Simulation summary

* •N≡Ga3 dangling bond with an added H, near the interface of HfO₂ on GaN(0001), 1.3 Å into the GaN from its (0001̄) nitrogen-face interface with HfO₂ (interface 2): r2SCAN meta-GGA (remark: one site in one model; a lower structure may be missing; not checked against measurements) binding energy (positive if bound) relative to interstitial H 5.1 Å into the GaN (Fermi level at mid-gap of GaN) 2.55 eV, binding energy (positive if bound) relative to interstitial H 5.1 Å into the GaN (Fermi level at the CBM of GaN) 2.55 eV
* Ga vacancy with added H near the interface of Al₂O₃ on GaN(0001), 3.4 Å into the GaN from its (0001) gallium-face interface with Al₂O₃ (interface 1): r2SCAN meta-GGA (remark: one site in one model; the defect moves or rebonds away from this site; includes a wider rearrangement of the stack; not checked against measurements) binding energy (positive if bound) relative to interstitial H 5.1 Å into the GaN (Fermi level at the VBM of GaN) 1.68 eV, binding energy (positive if bound) relative to interstitial H 5.1 Å into the GaN (Fermi level at mid-gap of GaN) 3.30 eV